Computed values

| compound | space group | theory | average volume per atom [Å³ per atom] |
|---|---|---|---|
| monoclinic TlAsF4 | P2_1/m | DFT-HSE06 | 22.2 |